Simulation summary

We ran PBE on AgCo2Ni (space group P4mm) and found that its volume is 13 Å3/atom.